An In atom (bonded to 5 O; 3.99 Å from the defect) at an O vacancy (charge 0; the missing O was bonded to 2 In, 1 Ga and 1 Zn; nearest metals In at 1.6 Å, In at 2.0 Å, Zn at 2.5 Å, Ga at 2.8 Å and Zn at 3.6 Å) in amorphous phase of In-Ga-Zn-O with 5:1:3 cation stoichiometry was studied in r2SCAN (remark: not checked against measurements; a learned potential made the glass; with the core hole its sign may differ), where its In 1s BE shift (initial state only) vs. mean In BE of the defect-free film equals 0.24 eV and its initial-state In 1s core-level shift (CLS) from the same atom's binding energy in the pristine structure equals 0.05 eV.

Within r2SCAN, an In atom (with a share of the trapped electrons; neighbours O at 2.15, 2.21, 2.27 and 2.28 Å; nearest metal In at 2.80 Å; 1.74 Å from the defect) at an O vacancy (charge 0; the missing O was bonded to 3 In; nearest metals In at 1.7 Å, In at 2.0 Å, In at 2.6 Å, Zn at 3.3 Å and In at 3.6 Å) in amorphous In-Ga-Zn oxide (In:Ga:Zn = 3:1:1) (remark: not checked against measurements; a learned potential made the glass; with the core hole its sign may differ) is found to have an In 1s BE shift (initial state only) vs. mean In BE of the defect-free film of 0.39 eV and an initial-state In 1s core-level shift (CLS) from the same atom's binding energy in the pristine structure of 0.28 eV.

An In atom (bonded to 6 O; to 5 O without the defect; 2.53 Å from the defect) at interstitial H (charge -1; as a hydroxyl; nearest metals In at 2.4 Å, Ga at 2.5 Å, In at 2.5 Å, In at 2.7 Å and Ga at 3.0 Å) in indium gallium oxide (amorphous, 1 In per 1 Ga) was studied in r2SCAN (remark: not checked against measurements; a learned potential made the glass; metals trap two of the electrons, and in HSE06 such forms are almost never as stable as charge +1; includes a lasting rearrangement of the glass; without the cell's charged background, about 0.2 eV higher per unit of positive charge; with the core hole its sign may differ), where its In 1s BE shift (initial state only) vs. mean In BE of the defect-free film equals -0.39 eV and its initial-state In 1s core-level shift (CLS) from the same atom's binding energy in the pristine structure equals -0.25 eV.

Within r2SCAN, an In atom (bonded to 5 O; 3.82 Å from the defect) at interstitial H (charge -1; as H on metal; nearest metals Zn at 1.6 Å, Ga at 1.9 Å, Zn at 2.7 Å, Zn at 3.0 Å and Zn at 3.6 Å) in amorphous-phase InGaZnO$_4$ (remark: not checked against measurements; a learned potential made the glass; usually not the lowest form at this charge; without the cell's charged background, about 0.2 eV higher per unit of positive charge; with the core hole its sign may differ) is found to have an In 1s BE shift (initial state only) vs. mean In BE of the defect-free film of -0.45 eV and an initial-state In 1s core-level shift (CLS) from the same atom's binding energy in the pristine structure of -0.04 eV.

Within r2SCAN, an In atom (bonded to 5 O and 1 H; to 6 O without the defect; 1.94 Å from the defect) at an O vacancy holding two H (charge +2; as one H on metal and a hydroxyl; the missing O was bonded to 3 In; nearest metals In at 1.9 Å, In at 2.1 Å, In at 2.3 Å, In at 3.1 Å and Ga at 3.3 Å) in amorphous phase of In-Ga-Zn-O with 2:1:1 cation stoichiometry (remark: not checked against measurements; a learned potential made the glass; without the cell's charged background, about 0.2 eV higher per unit of positive charge; with the core hole its sign may differ) is found to have an In 1s BE shift (initial state only) vs. mean In BE of the defect-free film of 0.07 eV and an initial-state In 1s core-level shift (CLS) from the same atom's binding energy in the pristine structure of 0.80 eV.

Within r2SCAN, an In atom (bonded to 5 O; to 6 O without the defect; 3.08 Å from the defect) at an O vacancy holding two H (charge 0; as two H on metals; the missing O was bonded to 4 In; nearest metals In at 2.0 Å, In at 2.1 Å, In at 2.9 Å, In at 3.2 Å and In at 3.6 Å) in amorphous In2O3 (remark: not checked against measurements; a learned potential made the glass; the structure isn't a minimum in HSE06; with the core hole its sign may differ) is found to have an In 1s BE shift (initial state only) vs. mean In BE of the defect-free film of -0.08 eV and an initial-state In 1s core-level shift (CLS) from the same atom's binding energy in the pristine structure of -0.02 eV.

An In atom (bonded to 6 O; 3.58 Å from the defect) at an O vacancy holding one H (charge +1; as H on metal; the missing O was bonded to 3 In and 1 Zn; nearest metals Zn at 2.0 Å, In at 2.2 Å, In at 2.5 Å, In at 2.5 Å and In at 3.6 Å) in amorphous phase of In-Ga-Zn-O with 3:1:2 cation stoichiometry was studied in r2SCAN (remark: not checked against measurements; a learned potential made the glass; without the cell's charged background, about 0.2 eV higher per unit of positive charge; with the core hole its sign may differ), where its In 1s BE shift (initial state only) vs. mean In BE of the defect-free film equals -0.32 eV and its initial-state In 1s core-level shift (CLS) from the same atom's binding energy in the pristine structure equals 0.04 eV.

An In atom (bonded to 6 O; 3.61 Å from the defect) at an O vacancy holding two H (charge +2; as one H on metal and a hydroxyl; the missing O was bonded to 1 Ga and 3 Zn; nearest metals Zn at 1.8 Å, Zn at 1.9 Å, Zn at 2.1 Å, Ga at 2.4 Å and In at 3.4 Å) in amorphous phase of In-Ga-Zn-O with 1:2:1 cation stoichiometry was studied in r2SCAN (remark: not checked against measurements; a learned potential made the glass; without the cell's charged background, about 0.2 eV higher per unit of positive charge; with the core hole its sign may differ), where its In 1s BE shift (initial state only) vs. mean In BE of the defect-free film equals -0.01 eV and its initial-state In 1s core-level shift (CLS) from the same atom's binding energy in the pristine structure equals 0.12 eV.

Within r2SCAN, an In atom (with a share of the trapped electrons; neighbours O at 2.07, 2.17 and 2.32 Å; nearest metal Zn at 2.65 Å; 2.45 Å from the defect) at interstitial H (charge -1; as a hydroxyl; nearest metals In at 2.4 Å, In at 2.5 Å, In at 2.6 Å, In at 2.9 Å and In at 3.1 Å) in amorphous In-Ga-Zn oxide (In:Ga:Zn = 10:1:1) (remark: not checked against measurements; a learned potential made the glass; it may ionize in a larger cell; metals trap two of the electrons, and in HSE06 such forms are almost never as stable as charge +1; without the cell's charged background, about 0.2 eV higher per unit of positive charge; with the core hole its sign may differ) is found to have an In 1s BE shift (initial state only) vs. mean In BE of the defect-free film of 0.31 eV and an initial-state In 1s core-level shift (CLS) from the same atom's binding energy in the pristine structure of 0.12 eV.

Within r2SCAN, an In atom (bonded to 5 O; 2.63 Å from the defect) at interstitial H (charge -1; as a hydroxyl; nearest metals Zn at 2.6 Å, In at 2.6 Å, In at 2.7 Å, Ga at 3.0 Å and Ga at 3.1 Å) in amorphous In-Ga-Zn oxide (In:Ga:Zn = 1:3:2) (remark: not checked against measurements; a learned potential made the glass; metals trap two of the electrons, and in HSE06 such forms are almost never as stable as charge +1; without the cell's charged background, about 0.2 eV higher per unit of positive charge; with the core hole its sign may differ) is found to have an In 1s BE shift (initial state only) vs. mean In BE of the defect-free film of 0.09 eV and an initial-state In 1s core-level shift (CLS) from the same atom's binding energy in the pristine structure of -0.09 eV.

An In atom (bonded to 6 O; 3.59 Å from the defect) at an O vacancy holding two H (charge 0; as two H on metals; the missing O was bonded to 1 In and 2 Ga; nearest metals Ga at 1.8 Å, In at 2.2 Å, Ga at 2.5 Å, Ga at 2.9 Å and Ga at 3.5 Å) in amorphous In-Ga oxide (In:Ga = 3:1) was studied in r2SCAN (remark: not checked against measurements; a learned potential made the glass; with the core hole its sign may differ), where its In 1s BE shift (initial state only) vs. mean In BE of the defect-free film equals -0.18 eV and its initial-state In 1s core-level shift (CLS) from the same atom's binding energy in the pristine structure equals 0.00 eV.

Within r2SCAN, an In atom (bonded to 6 O; 3.76 Å from the defect) at an O vacancy holding two H (charge +2; as one H on metal and a hydroxyl; the missing O was bonded to 4 In and 1 Zn; nearest metals Zn at 2.0 Å, In at 2.3 Å, In at 2.6 Å, In at 2.7 Å and In at 2.8 Å) in indium zinc oxide (amorphous, 5 In per 1 Zn) (remark: not checked against measurements; a learned potential made the glass; without the cell's charged background, about 0.2 eV higher per unit of positive charge; with the core hole its sign may differ) is found to have an In 1s BE shift (initial state only) vs. mean In BE of the defect-free film of 0.73 eV and an initial-state In 1s core-level shift (CLS) from the same atom's binding energy in the pristine structure of 0.01 eV.

Within r2SCAN, an In atom (with a share of the trapped electrons; neighbours O at 2.16, 2.20, 2.25, 2.27 and 2.28 Å; nearest metal Ga at 2.98 Å; 1.94 Å from the defect) at an O vacancy (charge 0; the missing O was bonded to 2 In and 2 Zn; nearest metals Zn at 1.6 Å, Zn at 1.7 Å, In at 1.9 Å, In at 2.6 Å and Ga at 3.4 Å) in amorphous phase of In-Ga-Zn-O with 2:1:2 cation stoichiometry (remark: not checked against measurements; a learned potential made the glass; with the core hole its sign may differ) is found to have an In 1s BE shift (initial state only) vs. mean In BE of the defect-free film of 0.30 eV and an initial-state In 1s core-level shift (CLS) from the same atom's binding energy in the pristine structure of 0.36 eV.

An In atom (neighbours O at 2.11, 2.15, 2.16, 2.18 and 2.18 Å; nearest metal Ga at 3.06 Å) in amorphous In-Ga-Zn oxide (In:Ga:Zn = 2:2:1) (defect-free, quenched sample 2) was studied in r2SCAN (remark: not checked against measurements; a learned potential made the glass), where its In 1s BE shift (initial state only) vs. mean In BE of the defect-free film equals 0.39 eV.

An In atom (bonded to 5 O; 3.69 Å from the defect) at an O vacancy holding two H (charge +2; as one H on metal and a hydroxyl; the missing O was bonded to 3 In and 1 Zn; nearest metals Zn at 1.9 Å, In at 2.1 Å, In at 2.2 Å, In at 2.4 Å and In at 3.6 Å) in amorphous phase of In-Ga-Zn-O with 4:1:1 cation stoichiometry was studied in r2SCAN (remark: not checked against measurements; a learned potential made the glass; without the cell's charged background, about 0.2 eV higher per unit of positive charge; with the core hole its sign may differ), where its In 1s BE shift (initial state only) vs. mean In BE of the defect-free film equals -0.30 eV and its initial-state In 1s core-level shift (CLS) from the same atom's binding energy in the pristine structure equals 0.10 eV.

Within r2SCAN, an In atom (bonded to 6 O; 2.71 Å from the defect) at interstitial H (charge +1; as a hydroxyl; nearest metals Zn at 2.3 Å, Zn at 2.5 Å, In at 2.5 Å, In at 2.7 Å and In at 2.9 Å) in amorphous In-Ga-Zn oxide (In:Ga:Zn = 5:1:6) (remark: not checked against measurements; a learned potential made the glass; without the cell's charged background, about 0.2 eV higher per unit of positive charge; with the core hole its sign may differ) is found to have an In 1s BE shift (initial state only) vs. mean In BE of the defect-free film of -0.34 eV and an initial-state In 1s core-level shift (CLS) from the same atom's binding energy in the pristine structure of 0.28 eV.

Within r2SCAN, an In atom (neighbours O at 2.09, 2.11, 2.12, 2.15 and 2.17 Å; nearest metal Zn at 3.07 Å; 3.59 Å from the defect) at interstitial H (charge +1; as a hydroxyl; nearest metals Zn at 2.3 Å, In at 2.6 Å, In at 2.6 Å, Zn at 2.6 Å and In at 3.0 Å) in amorphous phase of In-Ga-Zn-O with 4:2:3 cation stoichiometry (remark: not checked against measurements; a learned potential made the glass; the structure isn't a minimum in HSE06; includes a lasting rearrangement of the glass; without the cell's charged background, about 0.2 eV higher per unit of positive charge; with the core hole its sign may differ) is found to have an In 1s BE shift (initial state only) vs. mean In BE of the defect-free film of -0.14 eV and an initial-state In 1s core-level shift (CLS) from the same atom's binding energy in the pristine structure of -0.32 eV.

Within r2SCAN, an In atom (bonded to 5 O; 2.58 Å from the defect) at interstitial H (charge +1; as a hydroxyl; nearest metals Zn at 2.2 Å, Zn at 2.4 Å, Zn at 2.5 Å, In at 2.6 Å and In at 2.7 Å) in amorphous In-Zn oxide (In:Zn = 1:1) (remark: not checked against measurements; a learned potential made the glass; includes a lasting rearrangement of the glass; without the cell's charged background, about 0.2 eV higher per unit of positive charge; with the core hole its sign may differ) is found to have an In 1s BE shift (initial state only) vs. mean In BE of the defect-free film of 0.05 eV and an initial-state In 1s core-level shift (CLS) from the same atom's binding energy in the pristine structure of 0.00 eV.

An In atom (bonded to 5 O; 3.16 Å from the defect) at interstitial H (charge +1; as a hydroxyl; nearest metals Ga at 2.4 Å, In at 2.6 Å, Zn at 2.6 Å, Ga at 2.8 Å and In at 3.1 Å) in amorphous phase of In-Ga-Zn-O with 3:2:1 cation stoichiometry was studied in r2SCAN (remark: not checked against measurements; a learned potential made the glass; without the cell's charged background, about 0.2 eV higher per unit of positive charge; with the core hole its sign may differ), where its In 1s BE shift (initial state only) vs. mean In BE of the defect-free film equals 0.47 eV and its initial-state In 1s core-level shift (CLS) from the same atom's binding energy in the pristine structure equals 0.16 eV.

Within r2SCAN, an In atom (bonded to 5 O; 2.68 Å from the defect) at interstitial H (charge -1; as H on metal; nearest metals Zn at 1.7 Å, Zn at 1.7 Å, In at 2.7 Å, In at 3.0 Å and Zn at 3.0 Å) in amorphous In-Zn oxide (In:Zn = 1:5) (remark: not checked against measurements; a learned potential made the glass; usually not the lowest form at this charge; without the cell's charged background, about 0.2 eV higher per unit of positive charge; with the core hole its sign may differ) is found to have an In 1s BE shift (initial state only) vs. mean In BE of the defect-free film of 0.13 eV and an initial-state In 1s core-level shift (CLS) from the same atom's binding energy in the pristine structure of 0.00 eV.

An In atom (bonded to 5 O; 4.00 Å from the defect) at an O vacancy (charge 0; the missing O was bonded to 3 Ga; nearest metals Ga at 1.4 Å, Ga at 1.6 Å, Ga at 2.1 Å, Ga at 2.8 Å and Ga at 3.4 Å) in amorphous phase of In-Ga-Zn-O with 1:4:1 cation stoichiometry was studied in r2SCAN (remark: not checked against measurements; a learned potential made the glass; with the core hole its sign may differ), where its In 1s BE shift (initial state only) vs. mean In BE of the defect-free film equals 0.36 eV and its initial-state In 1s core-level shift (CLS) from the same atom's binding energy in the pristine structure equals 0.08 eV.

Within r2SCAN, an In atom (neighbours O at 2.10, 2.13, 2.14, 2.20 and 2.31 Å; nearest metal Ga at 3.01 Å; 2.21 Å from the defect) at an O vacancy (charge +2; the missing O was bonded to 1 In and 2 Ga; nearest metals In at 2.2 Å, Ga at 3.0 Å, Ga at 3.0 Å, Zn at 3.1 Å and Ga at 3.4 Å) in amorphous In-Ga-Zn oxide (In:Ga:Zn = 1:1:2) (remark: not checked against measurements; a learned potential made the glass; without the cell's charged background, about 0.2 eV higher per unit of positive charge; with the core hole its sign may differ) is found to have an In 1s BE shift (initial state only) vs. mean In BE of the defect-free film of 0.50 eV and an initial-state In 1s core-level shift (CLS) from the same atom's binding energy in the pristine structure of 0.72 eV.